Compound  Method  Remark  Result
CdZnTe2(112) [P-4m2] [zincblende (110)]/AgInTe2(110) [I-42d], fit 2  r2SCAN+rVV10 with HSE06 band edges  not checked against measurements  VBO (CdZnTe2 − AgInTe2) -0.18 eV; CBO (CdZnTe2 − AgInTe2) 0.56 eV
TiN(001) on Ta-ended TaN(0001) (ε-TaN structure)  r2SCAN+rVV10  -  interfacial work of separation 3.67 J/m²; work of adhesion (capped at twice the metal surface energy) 3.56 J/m²; metal–substrate distance 2.07 Å
Fm-3m Ir(110) on P-3m1 La2O3(0001)  r2SCAN+rVV10 with HSE06 band edges  this method failed a lab check: a barrier's change between two metals on one substrate  electron injection barrier 2.71 eV; hole injection barrier 2.57 eV
CrB4(100) [Pnnm] covered by ThIr5(10-10) [P6/mmm]  r2SCAN+rVV10  -  interfacial work of separation 5.44 J/m²; minimum distance across the interface d_min 2.10 Å; interfacial contact potential 1.86 eV
In(101) on AlN(11−20) (wurtzite structure)  r2SCAN+rVV10  this method failed its lab check  interfacial work of separation 1.05 J/m²; work of adhesion (capped at twice the metal surface energy) 1.03 J/m²; Young contact angle θY 0 °
I4/mcm W2B(001) on Cmc21 Rb2Se3(010)  r2SCAN+rVV10 with HSE06 band edges  this method failed a lab check: a barrier's change between two metals on one substrate  electron injection barrier 0.66 eV; hole injection barrier 0.88 eV
Li3TaO4(001) [C2/c] covered by Ga2O3(100) [C2/m]  r2SCAN+rVV10  -  interfacial work of separation 1.84 J/m²; minimum distance across the interface d_min 1.94 Å; dipole-induced potential shift at the interface 0.55 eV
MoxW1−xTe2 (x = 0.25)/In2Se3-oct van der Waals heterostructure  HSE06 with r2SCAN's spin-orbit shift  unreliable, as it has next to no gap  calculated band gap of In2Se3-oct 1.504 eV; calculated band gap of Mo0.25W0.75Te2 1.223 eV
CoSi/InGaP2(001) contact  r2SCAN with HSE06 band edges  this method failed a lab check: a barrier's change between two contacts on one III–V crystal; this method failed a lab check: a barrier's change between two nitrides or other such compounds on Si or Ge  electron injection barrier 0.87 eV; hole injection barrier 0.86 eV
GaSe on HfSSe  r2SCAN+rVV10 with HSE06 band edges  this method failed a lab check: barrier for holes  VBO (HfSSe − GaSe) 0.158 eV
Pd(111) on CoSi(001) (FeSi structure)  r2SCAN+rVV10  -  metal–substrate distance 1.86 Å
GaAs(110) [F-43m]/ScAlO3(100) [Pnma]  r2SCAN+rVV10 with HSE06 band edges  -  VBO (GaAs − ScAlO3) 3.44 eV; CBO (GaAs − ScAlO3) -1.79 eV